amorphous Ga-Zn oxide (Ga:Zn = 1:1), O atom (neighbours Zn at 1.94 Å (which has 4 O), Ga at 1.98 Å (6 O), Zn at 2.07 Å (5 O), Ga at 2.11 Å (5 O); 2.52 Å from the defect) at interstitial H (charge -1; as H on metal; nearest metals Ga at 1.6 Å, Zn at 2.1 Å, Ga at 2.9 Å, Zn at 3.0 Å and Zn at 3.3 Å); LAK ΔSCF on r2SCAN geometries (remark: not checked against measurements; a learned potential made the glass; usually not the lowest form at this charge; without the cell's charged background, about 0.2 eV higher per unit of positive charge); core-level O 1s binding-energy shift (relative to its element's mean in the defect-free film) -0.85 eV